Formula & Symmetry & System & Theory & Remark & Result \\
\hline
Zr2NiAu3Al2 & P3m1 & neutral Zr vacancy (next to 6 Al, 7 Au and 1 Ni), 32-atom cell & LDA & - & density of states N(E) averaged over approximately EF ± 0.4 eV 0.491 states/eV per atom \\
CaGa4O7 & C2/c & C substituting for Ga (site 2 of 2), 1 in 8 & r2SCAN & - & substitution energy 4.56 eV \\
Pt4S4Se3Te & Pm & - & LDA & - & density of states N(E) averaged over approximately EF ± 0.4 eV 0.227 states/eV per atom \\
Ca2ZnNSb & P4/mmm & neutral Ca vacancy, 30-atom cell & r2SCAN & - & density of states N(E) averaged over approximately EF ± 0.4 eV 0.186 states/eV per atom \\
Al4La3Ge2 & C2/m & - & PBEsol & - & Debye temperature from elastic constants 372.6 K \\
Rh3Ir2 (0 1 0) & P21/m & slab thickness = 3.8 Å & r2SCAN & - & calculated VBM–CBM gap 0.00 eV \\
Bi2Ba4S & I4/mmm & - & SOGGA & - & volume 42.6 Å3/atom \\
Mo5VGe2 & P-4m2 & neutral interstitial oxygen atom, relative to the pure elements, supercell of 32 atoms & BEEF-vdW & doubtful: it includes the strain energy of another functional's geometry & energy of formation 1.32 eV \\
CuAu-ordered CuInS2 & P-4m2 & Si substituting for In, 1 in 8 & PBEsol & - & substitution energy 1.07 eV \\
AuIn & P63/mmc & Pb substituting for In, 1 in 16 & SevenNet-l3i5 (machine-learned potential) & - & substitution energy 0.32 eV \\
MoZrTi2Se8 & C2/m & - & r2SCAN & - & calculated VBM–CBM gap 0.00 eV \\
InCuCoSc (1 1 0) & F-43m & slab thickness = 8.8 Å & r2SCAN & - & density of states N(E) averaged over approximately EF ± 0.2 eV 0.563 states/eV per atom; spin polarization near EF -8.96 %; highest spin moment of any atom 1.507 μB \\
AgAuHf & - & (110) slab, ~8 Å thick, outermost Ag replaced by Cd & r2SCAN & - & E_vac − EF 4.39 eV \\
NiPd3Ca2As4 & P-4m2 & neutral nickel self-interstitial, relative to the pure elements, supercell of 30 atoms & LDA & doubtful: it includes the strain energy of another functional's geometry & energy of formation 0.68 eV \\
Al5Cu & P4/mmm & - & LDA & - & calculated VBM–CBM gap 0.00 eV \\
LuNa3Cl6 (10-10) & R-3 & slab thickness = 8.1 Å & PBEsol & - & EA 2.31 eV \\
SrCa3MgIn3 & R3m & - & mBEEF & doubtful: it includes the strain energy of another functional's geometry & ΔEf -0.43 eV/atom \\
ZrHfCS (11-20) & R3m & slab thickness = 6.7 Å & r²SCAN+rVV10 & - & E_vac − EF 3.60 eV \\
Ir3Cr (1 1 1) & Pm-3m & slab thickness = 6.5 Å & PBEsol & doubtful: the cells may be in different spin or electronic states, so their differences needn't come from the stated change & spin polarization near EF 4.12 % \\
Ta3NbCo2Si4 & C2 & - & r2SCAN & - & average nearest-neighbor distance around Nb (CN = 15) 2.897 angstrom; average nearest-neighbor distance around Ta (CN = 15) 2.897 angstrom \\
SnHfS2Se2 & P3m1 & antimony at the tin position (next to 6 Se), 1-in-8 replacement & r²SCAN+D3(BJ) & - & lattice parameter along the a axis 3.725 angstrom; cell parameter along the c axis 24.32 angstrom; mean dopant-site bond length (CN = 6) 2.730 angstrom; ΔV/V (per-atom volumes) 0.150 % \\
La4Zn4AlIn3 & Pm & - & PBEsol & - & polycrystalline P-wave velocity 3.960 km/s; S-wave velocity of the polycrystalline material 2.325 km/s; Debye temperature from elastic constants 266.6 K \\
ThOsSi3 & I4mm & neutral Th-on-Os antisite, 25-atom cell & r²SCAN+D3(BJ) & - & density of states N(E) averaged over approximately EF ± 0.4 eV 0.473 states/eV per atom \\
GaIn3Se2S2 & Cm & iodine at the selenium position (next to 1 Ga and 2 In), 1-in-6 replacement & HSE06+D3(BJ) & - & calculated max. energy gap near EF 1.145 eV; calculated highest occupied to lowest unoccupied eigenvalue gap 0.000 eV \\